## AuRhBr4 in C2/c
r2SCAN+rVV10 results
energy above the convex hull: 78 meV atom⁻¹
cohesive energy: 2.93 eV per atom
ρ: 5.61 g/cm3
heat of formation with spin-orbit effects included: -0.321 eV per atom